- otherwise H-passivated Si(001)-2×1 surface, reaction GeH3SiH3(g) → GeH2SiH3* + H* (dissociative adsorption) at neighbouring atoms of two dimers in one row (bare Si and bare Si), periodic surface cell, 2.36 nm²: r2SCAN+rVV10 TS distance between the Ge and Si atoms that become bonded 3.45 Å, TS distance between the H and Si atoms that become bonded 1.71 Å, R(Ge-H) in the transition-state geometry, bond broken 1.72 Å, lower bound on ν_imag at the transition state 24 1/cm